Computed values

LaGaSe2 [C2]
functional: r²SCAN+rVV10
Se 4p electron count per atom (filled states): 4.5
mean energy of the filled selenium 4p states measured from the valence band edge: -2.89 eV

Ra4CaCu2O6(CO3) [Amm2]
functional: r²SCAN+U
remark: Its Cu is formally divalent, but has no moment here. Opposed spins weren't tried, and may lie lower and have a far wider gap, so this state and its values may be false
Cu 3d electron count per atom (filled states): 9.3
mean energy of the filled copper 3d states measured from the valence band edge: -3.38 eV
C 2p electron count per atom (filled states): 1.4
mean energy of the filled carbon 2p states measured from the valence band edge: -7.14 eV
O 2p electron count per atom (filled states): 5.2
mean energy of the filled oxygen 2p states measured from the valence band edge: -2.72 eV

PbCdZnF6 [P-31c]
functional: r²SCAN
Pb 6s electron count per atom (filled states): 1.9
mean energy of the filled lead 6s states measured from the valence band edge: -4.53 eV
Pb 6p electron count per atom (filled states): 0.6
mean energy of the filled lead 6p states measured from the valence band edge: -3.44 eV
Cd 4d electron count per atom (filled states): 9.9
mean energy of the filled cadmium 4d states measured from the valence band edge: -5.90 eV

C17H16O4S [Cc]
functional: r²SCAN+rVV10
S 3p electron count per atom (filled states): 3.9
mean energy of the filled sulfur 3p states measured from the valence band edge: -3.05 eV

BaNbRhAs2 [I-4m2]
functional: r²SCAN
As 4s electron count per atom (filled states): 1.6
EF-referenced center of mass of the occupied As 4s partial DOS: -11.63 eV
As 4p electron count per atom (filled states): 4.0
EF-referenced center of mass of the occupied As 4p partial DOS: -3.79 eV

Sr2Au3Ge [Pmm2]
functional: r²SCAN
Au 5d electron count per atom (filled states): 9.8
EF-referenced center of mass of the occupied Au 5d partial DOS: -4.59 eV
Ge 4s electron count per atom (filled states): 1.7
EF-referenced center of mass of the occupied Ge 4s partial DOS: -8.48 eV
Ge 4p electron count per atom (filled states): 3.5
EF-referenced center of mass of the occupied Ge 4p partial DOS: -2.45 eV

Y2Pt4GaSn3 [P-4m2]
functional: r²SCAN
Y 4d electron count per atom (filled states): 2.0
EF-referenced center of mass of the occupied Y 4d partial DOS: -2.41 eV
Pt 5d electron count per atom (filled states): 9.1
EF-referenced center of mass of the occupied Pt 5d partial DOS: -3.71 eV
Ga 4s electron count per atom (filled states): 1.2
EF-referenced center of mass of the occupied Ga 4s partial DOS: -6.92 eV

Ti6PtBi2 [P-62m]
functional: r²SCAN
Ti 3d electron count per atom (filled states): 3.0
EF-referenced center of mass of the occupied Ti 3d partial DOS: -1.54 eV
Pt 5d electron count per atom (filled states): 8.7
EF-referenced center of mass of the occupied Pt 5d partial DOS: -4.62 eV
Bi 6s electron count per atom (filled states): 1.6
EF-referenced center of mass of the occupied Bi 6s partial DOS: -12.04 eV